First-principles data

Crystal; Symmetry; System; Method; Remark; Result
orthorhombic intermetallic CeIn2; Cmmm; -; r2SCAN+SOC; -; "electronic density of states near the Fermi level (within about 0.4 eV) 1.289 states/eV per atom; largest on-site spin moment 1.011 μ_B; largest absolute orbital contribution to an atom's magnetic moment 0.251 μ_B"
orthorhombic yttrium zirconium bismuth antimonide (Y2Zr2BiSb); Cmcm; -; DFT-r2SCAN; -; electronic density of states near the Fermi level (within about 0.4 eV) 0.903 states/eV per atom
tetragonal YCu2Sc2Te2O4; I4/mmm; on the lattice of YCu2Bi2Te2O4; HSE06+D3(BJ); -; electronic density of states near the Fermi level (within about 0.4 eV) 0.101 states/eV per atom
orthorhombic intermetallic Ba5ZnCd5; Amm2; +2% biaxial strain in the (001) plane, other dimensions held; DFT-PBEsol; -; "electronic density of states near the Fermi level (within about 0.4 eV) 0.891 states/eV per atom; E_strained − E_unstrained 4.652 meV atom⁻¹; mean in-plane normal stress in the tension-positive convention 1.060 GPa"
orthorhombic zirconium cobalt germanide (Zr3Co4Ge4); Immm; -; SOGGA; -; electronic density of states near the Fermi level (within about 0.4 eV) 0.756 states/eV per atom
monoclinic scandium hafnium nitride (Sc5HfN6); C2/m; -1.5% uniaxial strain along [100]; TM; -; electronic density of states near the Fermi level (within about 0.4 eV) 0.122 states/eV per atom
trigonal hafnium niobium telluride (HfNbTe4); P-3m1; -; r2SCAN+rVV10; -; electronic density of states near the Fermi level (within about 0.4 eV) 0.431 states/eV per atom
cubic tungsten nickel gallium sulfide (W4NiGaS8); F-43m; -; r2SCAN-L; doubtful: the average over energy may be far from the value at the Fermi level itself, and can even change the other way; electronic density of states near the Fermi level (within about 0.4 eV) 0.447 states/eV per atom